Calculated properties

TeO<sub>3</sub> (Pnma), electrons | r²SCAN + SOC | 900 K Seebeck coefficient when doped to 1e+18 carriers per cubic centimeter -586 μV K⁻¹ | 900 K Seebeck coefficient when doped to 1e+19 carriers per cubic centimeter -389 μV K⁻¹ | 900 K Seebeck coefficient when doped to 1e+20 carriers per cubic centimeter -202 μV K⁻¹ | 900 K Seebeck coefficient when doped to 1e+21 carriers per cubic centimeter -72 μV K⁻¹
Fr<sub>2</sub>TcCl<sub>6</sub> (Fm-3m) | r²SCAN+rVV10 | root-mean-square displacement of Fr along one axis at 0 K 0.043 Å | root-mean-square displacement of Tc along one axis at 0 K 0.042 Å | root-mean-square displacement of Cl along one axis at 0 K 0.062 Å